Simulation summary

| crystal | space group | lab value | method | remark | result |
|---|---|---|---|---|---|
| Mn3Ni2O8 | #12 | - | r2SCAN+U+rVV10 | without scattering by spins | κL along a at 300 K (BTE, r2SCAN+U) 18.69 W/(m K); lattice thermal conductivity along the b axis at 300 K (BTE, r2SCAN+U) 35.55 W/(m K); r²SCAN+U Boltzmann transport lattice thermal conductivity κ_lat along [001] at 300 K 35.06 W/(m K); r2SCAN+U BTE mean phonon thermal conductivity at 300 K neglecting phonon-isotope scattering 30.51 W/(m K); largest principal value of the r2SCAN+U BTE lattice thermal conductivity tensor at 300 K 36.38 W/(m K) |
| Ni2TeO3Cl2 | #11 | - | r2SCAN+U+rVV10 | without scattering by spins | κL along a at 300 K (BTE, r2SCAN+U) 4.60 W/(m K); lattice thermal conductivity along the b axis at 300 K (BTE, r2SCAN+U) 5.07 W/(m K); r²SCAN+U Boltzmann transport lattice thermal conductivity κ_lat along [001] at 300 K 1.96 W/(m K); r2SCAN+U BTE mean phonon thermal conductivity at 300 K neglecting phonon-isotope scattering 3.90 W/(m K); largest principal value of the r2SCAN+U BTE lattice thermal conductivity tensor at 300 K 5.07 W/(m K) |
| NiSnB2O6 | #148 | - | r2SCAN+U | without scattering by spins | κL along a at 300 K (BTE, r2SCAN+U) 18.34 W/(m K); lattice thermal conductivity along the b axis at 300 K (BTE, r2SCAN+U) 18.34 W/(m K); r²SCAN+U Boltzmann transport lattice thermal conductivity κ_lat along [001] at 300 K 14.62 W/(m K); largest principal value of the r2SCAN+U BTE lattice thermal conductivity tensor at 300 K 18.34 W/(m K); r2SCAN+U BTE mean phonon thermal conductivity at 300 K neglecting phonon-isotope scattering 17.83 W/(m K) |
| hübnerite (WMnO4) | - | - | r2SCAN+U | without scattering by spins | κL along a at 300 K (BTE, r2SCAN+U) 5.05 W/(m K); lattice thermal conductivity along the b axis at 300 K (BTE, r2SCAN+U) 3.61 W/(m K); r²SCAN+U Boltzmann transport lattice thermal conductivity κ_lat along [001] at 300 K 7.65 W/(m K); largest principal value of the r2SCAN+U BTE lattice thermal conductivity tensor at 300 K 7.69 W/(m K); r2SCAN+U BTE mean phonon thermal conductivity at 300 K neglecting phonon-isotope scattering 5.45 W/(m K) |
| double perovskite MoNiSr2O6 | #87 | - | r2SCAN+U | without scattering by spins | κL along a at 300 K (BTE, r2SCAN+U) 2.52 W/(m K); lattice thermal conductivity along the b axis at 300 K (BTE, r2SCAN+U) 2.52 W/(m K); r²SCAN+U Boltzmann transport lattice thermal conductivity κ_lat along [001] at 300 K 3.04 W/(m K); largest principal value of the r2SCAN+U BTE lattice thermal conductivity tensor at 300 K 3.04 W/(m K); r2SCAN+U BTE mean phonon thermal conductivity at 300 K neglecting phonon-isotope scattering 2.71 W/(m K) |
| perovskite CrGdO3 | - | - | r2SCAN+U | without scattering by spins | κL along a at 300 K (BTE, r2SCAN+U) 9.11 W/(m K); lattice thermal conductivity along the b axis at 300 K (BTE, r2SCAN+U) 9.58 W/(m K); r²SCAN+U Boltzmann transport lattice thermal conductivity κ_lat along [001] at 300 K 9.70 W/(m K); largest principal value of the r2SCAN+U BTE lattice thermal conductivity tensor at 300 K 9.70 W/(m K); r2SCAN+U BTE mean phonon thermal conductivity at 300 K neglecting phonon-isotope scattering 9.56 W/(m K) |
| trirutile-type NiSb2O6 | - | - | r2SCAN+U | without scattering by spins | κL along a at 300 K (BTE, r2SCAN+U) 28.19 W/(m K); lattice thermal conductivity along the b axis at 300 K (BTE, r2SCAN+U) 28.19 W/(m K); r²SCAN+U Boltzmann transport lattice thermal conductivity κ_lat along [001] at 300 K 33.74 W/(m K); largest principal value of the r2SCAN+U BTE lattice thermal conductivity tensor at 300 K 33.74 W/(m K); r2SCAN+U BTE mean phonon thermal conductivity at 300 K neglecting phonon-isotope scattering 30.64 W/(m K) |
| Co4Ta2O9 | P-3c1 | - | r2SCAN+U+rVV10 | without scattering by spins | κL along a at 300 K (BTE, r2SCAN+U) 5.79 W/(m K); lattice thermal conductivity along the b axis at 300 K (BTE, r2SCAN+U) 5.79 W/(m K); r²SCAN+U Boltzmann transport lattice thermal conductivity κ_lat along [001] at 300 K 5.77 W/(m K); r2SCAN+U BTE mean phonon thermal conductivity at 300 K neglecting phonon-isotope scattering 5.81 W/(m K); largest principal value of the r2SCAN+U BTE lattice thermal conductivity tensor at 300 K 5.79 W/(m K) |
| ZnCuRaF7 | #14 | - | r2SCAN+U | without scattering by spins | κL along a at 300 K (BTE, r2SCAN+U) 1.76 W/(m K); lattice thermal conductivity along the b axis at 300 K (BTE, r2SCAN+U) 1.79 W/(m K); r²SCAN+U Boltzmann transport lattice thermal conductivity κ_lat along [001] at 300 K 1.96 W/(m K); largest principal value of the r2SCAN+U BTE lattice thermal conductivity tensor at 300 K 1.98 W/(m K); r2SCAN+U BTE mean phonon thermal conductivity at 300 K neglecting phonon-isotope scattering 1.84 W/(m K) |
| tetragonal spinel Mn3O4 | - | thermal conductivity = 7.23 W/(m K) (ceramic, 310.9 K, bulk density 4.21 g/cm3), thermal conductivity = 7.23 W/(m K) (ceramic, 310.9 K, bulk density 4.21 g/cm3, not fully dense) | r2SCAN+U | without scattering by spins | κL along a at 300 K (BTE, r2SCAN+U) 15.66 W/(m K); lattice thermal conductivity along the b axis at 300 K (BTE, r2SCAN+U) 15.66 W/(m K); r²SCAN+U Boltzmann transport lattice thermal conductivity κ_lat along [001] at 300 K 8.43 W/(m K); largest principal value of the r2SCAN+U BTE lattice thermal conductivity tensor at 300 K 15.66 W/(m K); r2SCAN+U BTE mean phonon thermal conductivity at 300 K neglecting phonon-isotope scattering 13.26 W/(m K) |
| CrCuO4 | #2 | - | r2SCAN+U | without scattering by spins | κL along a at 300 K (BTE, r2SCAN+U) 3.77 W/(m K); lattice thermal conductivity along the b axis at 300 K (BTE, r2SCAN+U) 3.96 W/(m K); r²SCAN+U Boltzmann transport lattice thermal conductivity κ_lat along [001] at 300 K 3.19 W/(m K); largest principal value of the r2SCAN+U BTE lattice thermal conductivity tensor at 300 K 6.69 W/(m K); r2SCAN+U BTE mean phonon thermal conductivity at 300 K neglecting phonon-isotope scattering 4.44 W/(m K) |
| Cu11Nb6O26 | P-1 | - | r2SCAN+U | without scattering by spins | κL along a at 300 K (BTE, r2SCAN+U) 3.04 W/(m K); lattice thermal conductivity along the b axis at 300 K (BTE, r2SCAN+U) 2.61 W/(m K); r²SCAN+U Boltzmann transport lattice thermal conductivity κ_lat along [001] at 300 K 3.66 W/(m K); largest principal value of the r2SCAN+U BTE lattice thermal conductivity tensor at 300 K 3.67 W/(m K); r2SCAN+U BTE mean phonon thermal conductivity at 300 K neglecting phonon-isotope scattering 3.08 W/(m K) |
| SrCa2V2O8 | R-3 | - | r2SCAN+U | - | κL along a at 300 K (BTE, r2SCAN+U) 1.59 W/(m K); lattice thermal conductivity along the b axis at 300 K (BTE, r2SCAN+U) 1.59 W/(m K); r²SCAN+U Boltzmann transport lattice thermal conductivity κ_lat along [001] at 300 K 2.19 W/(m K); largest principal value of the r2SCAN+U BTE lattice thermal conductivity tensor at 300 K 2.19 W/(m K); MFP above which phonons contribute half of κL at 300 K from the Boltzmann transport equation with r²SCAN+U 2.8 nm; r2SCAN+U BTE mean phonon thermal conductivity at 300 K neglecting phonon-isotope scattering 1.79 W/(m K) |
| MnCdBi2O6 | #15 | - | r2SCAN+U | without scattering by spins | κL along a at 300 K (BTE, r2SCAN+U) 2.08 W/(m K); lattice thermal conductivity along the b axis at 300 K (BTE, r2SCAN+U) 2.13 W/(m K); r²SCAN+U Boltzmann transport lattice thermal conductivity κ_lat along [001] at 300 K 2.69 W/(m K); largest principal value of the r2SCAN+U BTE lattice thermal conductivity tensor at 300 K 2.69 W/(m K); r2SCAN+U BTE mean phonon thermal conductivity at 300 K neglecting phonon-isotope scattering 2.29 W/(m K) |
| NaMnAsO4 | Pnma | - | r2SCAN+U | without scattering by spins | κL along a at 300 K (BTE, r2SCAN+U) 2.42 W/(m K); lattice thermal conductivity along the b axis at 300 K (BTE, r2SCAN+U) 3.41 W/(m K); r²SCAN+U Boltzmann transport lattice thermal conductivity κ_lat along [001] at 300 K 3.04 W/(m K); largest principal value of the r2SCAN+U BTE lattice thermal conductivity tensor at 300 K 3.41 W/(m K); r2SCAN+U BTE mean phonon thermal conductivity at 300 K neglecting phonon-isotope scattering 2.96 W/(m K) |
| columbite Nb2CuO6 | - | - | r2SCAN+U | without scattering by spins | κL along a at 300 K (BTE, r2SCAN+U) 3.32 W/(m K); lattice thermal conductivity along the b axis at 300 K (BTE, r2SCAN+U) 5.13 W/(m K); r²SCAN+U Boltzmann transport lattice thermal conductivity κ_lat along [001] at 300 K 4.95 W/(m K); largest principal value of the r2SCAN+U BTE lattice thermal conductivity tensor at 300 K 5.13 W/(m K); r2SCAN+U BTE mean phonon thermal conductivity at 300 K neglecting phonon-isotope scattering 4.50 W/(m K) |
| MnCaGeO4 | #62 | - | r2SCAN+U | without scattering by spins | κL along a at 300 K (BTE, r2SCAN+U) 3.91 W/(m K); lattice thermal conductivity along the b axis at 300 K (BTE, r2SCAN+U) 5.78 W/(m K); r²SCAN+U Boltzmann transport lattice thermal conductivity κ_lat along [001] at 300 K 6.29 W/(m K); largest principal value of the r2SCAN+U BTE lattice thermal conductivity tensor at 300 K 6.29 W/(m K); r2SCAN+U BTE mean phonon thermal conductivity at 300 K neglecting phonon-isotope scattering 5.38 W/(m K) |
| TiMnLu2O6 | #14 | - | r2SCAN+U | without scattering by spins | κL along a at 300 K (BTE, r2SCAN+U) 2.46 W/(m K); lattice thermal conductivity along the b axis at 300 K (BTE, r2SCAN+U) 2.28 W/(m K); r²SCAN+U Boltzmann transport lattice thermal conductivity κ_lat along [001] at 300 K 2.23 W/(m K); largest principal value of the r2SCAN+U BTE lattice thermal conductivity tensor at 300 K 2.46 W/(m K); r2SCAN+U BTE mean phonon thermal conductivity at 300 K neglecting phonon-isotope scattering 2.27 W/(m K) |
| CrVMoO7 | P-1 | - | r2SCAN+U | without scattering by spins | κL along a at 300 K (BTE, r2SCAN+U) 2.88 W/(m K); lattice thermal conductivity along the b axis at 300 K (BTE, r2SCAN+U) 2.00 W/(m K); r²SCAN+U Boltzmann transport lattice thermal conductivity κ_lat along [001] at 300 K 2.24 W/(m K); largest principal value of the r2SCAN+U BTE lattice thermal conductivity tensor at 300 K 2.94 W/(m K); r2SCAN+U BTE mean phonon thermal conductivity at 300 K neglecting phonon-isotope scattering 2.38 W/(m K) |
| MnNdO4 | #141 | - | r2SCAN+U | without scattering by spins | κL along a at 300 K (BTE, r2SCAN+U) 8.46 W/(m K); lattice thermal conductivity along the b axis at 300 K (BTE, r2SCAN+U) 8.46 W/(m K); r²SCAN+U Boltzmann transport lattice thermal conductivity κ_lat along [001] at 300 K 11.53 W/(m K); largest principal value of the r2SCAN+U BTE lattice thermal conductivity tensor at 300 K 11.53 W/(m K); r2SCAN+U BTE mean phonon thermal conductivity at 300 K neglecting phonon-isotope scattering 9.55 W/(m K) |
| CoCu2SiO5 | #12 | - | r2SCAN+U | without scattering by spins | κL along a at 300 K (BTE, r2SCAN+U) 3.68 W/(m K); lattice thermal conductivity along the b axis at 300 K (BTE, r2SCAN+U) 3.22 W/(m K); r²SCAN+U Boltzmann transport lattice thermal conductivity κ_lat along [001] at 300 K 5.35 W/(m K); largest principal value of the r2SCAN+U BTE lattice thermal conductivity tensor at 300 K 5.49 W/(m K); r2SCAN+U BTE mean phonon thermal conductivity at 300 K neglecting phonon-isotope scattering 3.70 W/(m K) |
| Mn4MgO8 | #2 | - | r2SCAN+U | without scattering by spins | κL along a at 300 K (BTE, r2SCAN+U) 6.37 W/(m K); lattice thermal conductivity along the b axis at 300 K (BTE, r2SCAN+U) 15.91 W/(m K); r²SCAN+U Boltzmann transport lattice thermal conductivity κ_lat along [001] at 300 K 14.99 W/(m K); largest principal value of the r2SCAN+U BTE lattice thermal conductivity tensor at 300 K 16.51 W/(m K); r2SCAN+U BTE mean phonon thermal conductivity at 300 K neglecting phonon-isotope scattering 11.56 W/(m K) |
| ferberite (WFeO4) | - | - | r2SCAN+U | without scattering by spins | κL along a at 300 K (BTE, r2SCAN+U) 4.93 W/(m K); lattice thermal conductivity along the b axis at 300 K (BTE, r2SCAN+U) 3.58 W/(m K); r²SCAN+U Boltzmann transport lattice thermal conductivity κ_lat along [001] at 300 K 7.26 W/(m K); largest principal value of the r2SCAN+U BTE lattice thermal conductivity tensor at 300 K 7.50 W/(m K); r2SCAN+U BTE mean phonon thermal conductivity at 300 K neglecting phonon-isotope scattering 5.27 W/(m K) |
| V2ScO6 | #8 | - | r2SCAN+U | without scattering by spins | κL along a at 300 K (BTE, r2SCAN+U) 2.26 W/(m K); lattice thermal conductivity along the b axis at 300 K (BTE, r2SCAN+U) 3.58 W/(m K); r²SCAN+U Boltzmann transport lattice thermal conductivity κ_lat along [001] at 300 K 2.98 W/(m K); largest principal value of the r2SCAN+U BTE lattice thermal conductivity tensor at 300 K 3.58 W/(m K); r2SCAN+U BTE mean phonon thermal conductivity at 300 K neglecting phonon-isotope scattering 2.84 W/(m K) |